Simulation summary

ordered PbSe0.25Te0.75 (C2/m), neutral tellurium vacancy (site 1 of 3), 48-atom cell; HSE06 (remark: doubtful); calculated maximum gap around the Fermi energy: 0.363 eV
NbLi5O5 (C2/c), neutral lithium-on-niobium antisite defect, 44-atom cell, from the pure elements; r²SCAN; formation enthalpy: 12.33 eV
Al2RhRu (Fm-3m); HSE06; near-Fermi-level density of states (DOS, window half-width ≈ 0.2 eV): 0.206 states/eV per atom; ⟨vF⟩: 11.00 10⁵ m/s
GaAlMg2S5 (C2/m); r2SCAN+D3(BJ); volume per atom: 19.7 Å^3/atom